DFT results

| Formula | Symmetry | Case | Theory | Remark | Result |
|---|---|---|---|---|---|
| La2Zn2AsSbO2 | P4mm | - | r²SCAN | - | electron effective mass m* 0.20 m0 |
| Cs2AuCl | Cmcm | +1.2% (001) biaxial strain | HSE | - | calculated band-gap energy 0.96 eV |
| HfSn2S6 | P-31m | - | HSE06+D3(BJ) | - | calculated band-gap energy 1.39 eV |
| TaMo4 | I4/mmm | - | r²SCAN | - | mean atomic volume 16.1 Å3/atom |
| GaBNAs | P-6m2 | - | HSE06+D3(BJ) | - | calculated band-gap energy 0.42 eV |
| KHBr2 | I4/mcm | - | GGA-PBEsol | - | elastic tensor component C13 7.02 GPa; elastic tensor component C33 17.35 GPa; elastic tensor component C44 5.40 GPa; Poisson's ratio (Voigt–Reuss–Hill average) 0.270; v_L (polycrystal) 2.749 km/s; shear sound speed (polycrystalline) 1.544 km/s |
| Ag2InAuSn2 | P-4m2 | - | r²SCAN | - | density 9.042 g/cm^3; mean NN distance 2.835 Å; unit cell dimension a 4.549 Å; c-axis length 6.789 Å; average of the 8 shortest interatomic distances from the Ag site 2.838 Å |
| BeAl2SiAs4 | I-42m | - | PET-OMat-S (machine-learned potential) | without LO-TO splitting | ω_max(Γ) 506 cm⁻¹ |